Simulation summary

[HSE06 ΔSCF on r²SCAN+rVV10 geometries] bixbyite (Ia-3) Y₂O₃ with a hydroxylated (111) face carrying bridging OH at an areal density of 3.1 nm⁻², surface Y atom (bonded to 5 O, and to O of the adsorbate; 1.3 Å below the adsorbate-free surface's top heavy atom) beside the adsorbed product of the step OH* + CF3COOH → O2CCF3* + H2O, adsorbate coverage of 0.52 per nm² (remark: its lab check passed, but had no case like this; the product may have lower forms; less sure for a transition metal in a compound): Y 3d5/2 CLS relative to the substrate component = 0.21 eV